Simulation summary

regular Si atom (as a self-trapping site) near the interface of HfO2/SiO2 on Si(001), 2.4 Å inside amorphous SiO2 from interface 1 between SiO2 and the upper (001) surface of Si, 4-fold O-coordinated site
functional: r2SCAN
remark: one site in one model; shallow levels aren't counted
most stable charge state over the full Si bandgap: 0.00 e